Computed values

Crystal; Space group; Case; Method; Result; measured
baddeleyite-type titanium dioxide; -; gap: G0W0, wavelength: 315, thickness: 500; r2SCAN with independent particles and G0W0's gap; high-frequency dielectric constant ε_∞ in the independent-particle approximation 6.09; TiO2 (rutile, P42/mnm): electronic permittivity 7.37 (weighted mean over directions)
beta-Pd2As; -; -; r2SCAN meta-GGA; "mass density 10.19 g/cc; formation energy with respect to competing phases 14 meV atom⁻¹; atomization energy per atom 4.05 eV/atom; density of states at the Fermi level 0.54 per eV per atom"; density 10.33 g/cm³ (β, Fe2P type (C22), directly measured density)
Ba15SrTi16O48; R3m, #160; -; r2SCAN+rVV10; formation energy per atom -3.40 eV/atom; -
PbGaI5; P4/n, #85; -; r2SCAN+rVV10; atomic volume 41.9 Å^3/atom; -
Y4C7; P2_1/c, #14; -; r2SCAN, for the best-conducting or the mean polarisation; threshold energy for interband transitions to give ε″ = 1 (most conductive or averaged polarisation) 0.35 eV; -
RbBaIrH6; R-3m, #166; -; r2SCAN meta-GGA; "mass density 5.03 g/cc; formation energy with respect to competing phases -48 meV atom⁻¹; atomization energy per atom 3.29 eV/atom"; -
Pb2CrS2Br2; I4/mmm, #139; -; r2SCAN+rVV10; "mass density 6.44 g/cc; formation energy with respect to competing phases 101 meV atom⁻¹; atomization energy per atom 3.55 eV/atom"; -
LiCuSe; Pca2_1, #29; -; r2SCAN meta-GGA; atomic volume 17.4 Å^3/atom; -